crystal	symmetry	case	method	result
HgHfCl6	R-3	+3% [0001] uniaxial strain	r²SCAN	energy relative to the unstrained cell 2.638 meV/atom; uniaxial stress, positive in tension 1.109 GPa
rock-salt CaO	Fm-3m	+3% shear strain between [110] and [001]	optB86b-vdW	energy relative to the unstrained cell 2.915 meV/atom; shear stress 2.257 GPa
CsK2RbAu2P2	Pm	biaxial ε_∥ = -2%, (001) plane	r²SCAN	energy relative to the unstrained cell 1.683 meV/atom; mean in-plane stress, positive in tension -0.451 GPa
CdZn2SeTe2	P2	+2.4% uniaxial strain along [010], other dimensions held	PET-OMAD-S (machine-learned potential)	energy relative to the unstrained cell 4.122 meV/atom; uniaxial stress, positive in tension 2.141 GPa
Ag4TiTe4	I-42m	biaxial ε_∥ = -1.5%, (110) plane	BLYP	energy relative to the unstrained cell 2.250 meV/atom; mean in-plane stress, positive in tension -0.744 GPa
CuAu-ordered GaAlN2	-	[100], [001] shear strain component = +3.38%	r2SCAN-L	energy relative to the unstrained cell 6.488 meV/atom; shear stress 5.615 GPa
Sr4GeTeI2	P2/m	-1.5% [100] uniaxial strain	PET-OMAD-S (machine-learned potential)	energy relative to the unstrained cell 0.920 meV/atom; uniaxial stress, positive in tension -0.528 GPa
hcp metallic silver	P6_3/mmc	[11-20], [0001] shear strain component = +0.75%	PET-OMAD-S (machine-learned potential)	energy relative to the unstrained cell 0.128 meV/atom; shear stress 0.299 GPa
MgCd7SSe7	P3m1	biaxial ε_∥ = -1%, (0001) plane	PET-OMAD-S+D3(BJ) (machine-learned potential)	energy relative to the unstrained cell 1.361 meV/atom; mean in-plane stress, positive in tension -0.820 GPa
Ag2CdGeSeTe3	Cm	-1% [100] uniaxial strain	r²SCAN	energy relative to the unstrained cell 0.383 meV/atom; uniaxial stress, positive in tension -0.403 GPa
titanite-type CaGe2O5	C2/c	biaxial ε_∥ = -1%, (001) plane	r²SCAN	energy relative to the unstrained cell 1.964 meV/atom; mean in-plane stress, positive in tension -2.801 GPa
Pb6CdSTe6	R3m	biaxial ε_∥ = -0.75%, (0001) plane	MACE-MPA-0 (machine-learned potential)	energy relative to the unstrained cell 0.696 meV/atom; mean in-plane stress, positive in tension -0.449 GPa
wurtzite CdSe	P63mc	+1.12% shear strain between [1-100] and [0001]	mBEEF	energy relative to the unstrained cell 0.185 meV/atom; shear stress 0.161 GPa
Ga2AlN3	I-4m2	biaxial ε_∥ = -1.5%, (110) plane	PBEsol	energy relative to the unstrained cell 4.559 meV/atom; mean in-plane stress, positive in tension -4.156 GPa
Ca2SnO4 (dicalcium stannate)	Pbam	biaxial ε_∥ = +1.5%, (001) plane	rigid-ion Morse (force field)	energy relative to the unstrained cell 4.544 meV/atom; mean in-plane stress, positive in tension 3.622 GPa
Al2NP	Pmc2_1	-4.5% [010] uniaxial strain	PBEsol	energy relative to the unstrained cell 14.90 meV/atom; uniaxial stress, positive in tension -6.947 GPa